Simulation summary

compound & case & theory & remark & lg(k_rev/s⁻¹), T = 250 °C \\
\hline
bare Ru(0001) & reaction Ru(PhEt)(Et-chd) → Ru(PhEt)* + Et-chd* (Ru(PhEt)(Et-chd) = (1-ethyl-1,4-cyclohexadiene)(ethylbenzene)ruthenium) at a full inhibitor layer of (dimethylamino)trimethylsilane (bound by SiMe3(NMe2) → SiC5H14N* + ½ H2; 1.9 per nm²), 1.57 nm² cell, gas at 10 Pa & transition-state theory on optB88-vdW//r²SCAN+rVV10 & not checked against measurements; a spectator ligand has slipped on or left its metal; from a constrained structure, not a true saddle; the inhibitors move aside, over an unknown barrier; with estimated vibrations & -14.3 \\